1. C in Fd-3m, Cd on C's site, charge +1, spin 3/2, about Td symmetry, nucleus: C with 3 C at 1.49 Å and 1 Cd at 1.92 Å, with the most spin, mean of 4 alike: HSE06 A_iso(¹³C) 18.8 MHz, ¹³C anisotropic hyperfine parameter b (A∥ = a + 2b) 17.6 MHz, Voronoi atomic spin population ρ 0.435 electrons, l = 0 projected spin population in the atom's PAW sphere 0.017 electrons, net p-electron spin within the atom's projector augmented-wave sphere 0.291 electrons
2. 4H-carborundum, vanadium substituting for Si complexed with a C vacancy defect, 4H polytype, charge 0, spin 1/2, on the hexagonal site of C and the hexagonal site of Si, about Cs symmetry, nucleus: C with 3 Si at 1.86 to 1.89 Å and 1 V at 2.05 Å, 2.05 Å from the atom with the most spin: PBEsol on HSE06 geometries A_iso(¹³C) -11.4 MHz, ¹³C anisotropic hyperfine parameter b (A∥ = a + 2b) -0.67 MHz, Voronoi atomic spin population ρ -0.009 electrons
3. alpha-aluminium oxide in R-3c, rhombohedral, C_Al-La_Al pair, charge +2, spin 1/2, about C1 symmetry, nucleus: C with 3 O at 1.28 to 1.30 Å, part of the defect, 2.64 Å from the atom with the most spin: r2SCAN on HSE06 geometries (remark: in a test radical the isotropic part was over 25% off the all-electron value) A_iso(¹³C) 0.01 MHz, ¹³C anisotropic hyperfine parameter b (A∥ = a + 2b) 0.61 MHz